Formula & Space group & System & Method & Remark & Result \\
\hline
VHfSe$_{2}$Te$_{2}$ & P3m1 & at 1.5 GPa & r²SCAN & - & mean density of states in a window of roughly ±0.2 eV centred on E$_{F}$ 0.493 states/eV per atom; spin polarisation in the vicinity of the Fermi level 67.73 %; maximum local spin moment 1.608 μ_B \\
HgMn$_{3}$S$_{4}$ & Pmm2 & - & PBEsol+SOC & not the ground state & maximum local spin moment 4.355 μ_B; magnitude of the largest atomic orbital magnetic moment 0.002 μ_B \\